Simulation summary

layered hexagonal phase of AlN containing magnesium at 8.33% and silicon at 8.33% of the cation sites, constrained to stay flat (epitaxially strained to the (0001) plane of the wurtzite phase at 0% biaxial strain, single Al40Mg4Si4N48 SQS) was studied in r²SCAN (remark: not checked against measurements), where its relative energy (wurtzite film = 0) equals 426.5 meV per formula unit. Within DD-r2SCAN, a germanium vacancy in argutite (GeO2) (total magnetic moment 1 μB for q = -1 and 2 μB for q = -2, metastable configuration at q = -1) (remark: may be a broken-symmetry spin state) is found to have a configuration-coordinate difference ΔQ between the q = -1 and q = -2 equilibrium geometries of 2.20 amu^½ Å and a maximum atomic displacement between charge states -1 and -2 of 0.17 Å. A Zn atom (bonded to 4 O; 3.39 Å from the defect) at an O vacancy holding one H (charge -1; as H on metal; the missing O was bonded to 1 In, 1 Ga and 1 Zn; nearest metals Zn at 1.5 Å, In at 2.1 Å, Ga at 2.5 Å, Zn at 3.3 Å and Zn at 3.4 Å) in amorphous In-Ga-Zn oxide (In:Ga:Zn = 5:1:3) was studied in r²SCAN (remark: such values missed their lab check; a learned potential made the glass; it may ionize in a larger cell; metals trap two of the electrons, and in HSE06 such forms are almost never as stable as charge +1; the sign means little, as η is near 1), where its ⁶⁷Zn quadrupole coupling constant (C_Q) equals -20.7 MHz and its quadrupolar asymmetry parameter η_Q equals 0.95. Within PBEsol ΔSCF on r2SCAN+rVV10 geometries, an O atom (in C4H10InO3; bonded to O and In; accepting an H bond from O) of the adsorbed product of the step O-InEt2* + O3 → O-InEt(OOOEt)* (earlier: InEt3 binds at O-H and loses Et as C2H6) on (101)-oriented α-cristobalite SiO2 with a single-silanol surface concentration of 4.9 × 10¹⁴ cm⁻² (adsorbate coverage of 0.61 per nm²) (remark: not checked against measurements; the product may have lower forms) is found to have a chemical shift ΔE_b of the oxygen 1s binding energy relative to oxygen bonded to oxygen in O3 vapour of -3.94 eV. W diffusion along the symmetric tilt grain boundary of hcp Ru with boundary plane (10-13) and tilt axis [1-210] was studied in r²SCAN (remark: this method missed its lab check), where its total activation energy for diffusion along [1-210] equals 3.29 eV, its total activation energy for diffusion along [30-3-2] equals 5.00 eV, its change in diffusion activation energy from bulk to boundary (direction of lowest activation energy) equals -1.98 eV and its segregation-corrected activation energy difference, Q_gb + E_seg − Q_bulk (easiest direction) equals -2.26 eV. Within r2SCAN molecular dynamics, a recoiling Si atom in SiC in No. 186 (4H polytype, PKA on one of the inequivalent sites with 4 C nearest neighbors, 192-atom supercell at 0 K, recoil along [1 -0.61 -0.39 0.7], 33° from the direction to a bonded neighbor, impact parameter 0.7 Å with the Si atom 3.0 Å ahead, single trajectory at a PKA energy of 81 eV) is found to have a PE at 415.01 fs, referenced to the perfect lattice of 24.28 eV. Within r2SCAN+rVV10, a C atom (in C4H12NSi; bonded to 2 H, N and C; one of 2 alike) of the adsorbed product of the step O-H* + SiH2(NEt2)2 → O-SiH2(NEt2)* + HNEt2 on (OH + H)/Ge(100)-(2×1) (one pair per dimer, all OH on one side of the row) (adsorbate coverage of 0.78 per nm²) (remark: the product may have lower forms) is found to have a distance from C to its nearest bonded H neighbour of 1.09 Å, a maximum C–H bond length of 1.10 Å, a bond distance R(C–N) of 1.48 Å, a carbon–carbon bond length of 1.52 Å and a vertical distance above the highest heavy atom of the adsorbate-free surface of 2.3 Å. the reaction SiHCl3* → SiCl3* + H* on Co/Si-terminated CoSi(100) precovered with 4.3 PF3 per nm² (1.17 nm² cell) was studied in optB88-vdW//rev-vdW-DF2 (remark: the same calculation in rev-vdW-DF2 missed its lab check on clean surfaces' barriers; it binds differently on the clean surface; the clean surface's value is doubtful), where its difference in gas-referenced transition-state energy between the covered and clean surfaces (covered − clean) equals 0.54 eV.